Computed values

With r²SCAN on r²SCAN+rVV10 geometries, we obtain for a surface Mo atom (bonded to 10 Mo, and to 2 C and Ru of the adsorbate; 0.1 Å above the adsorbate-free surface's top heavy atom) beside intact adsorbed (benzene)(1,3-cyclohexadiene)ruthenium on adsorbate-free Mo (110) facet (adsorbate coverage of 0.89 per nm²) (remark: partly dissociated, with a bond stretched by over 18%) a Bader charge of Mo (ground state) of 0.29 e and a Bader charge of Mo (with the core hole, counting its charge) of -0.16 e.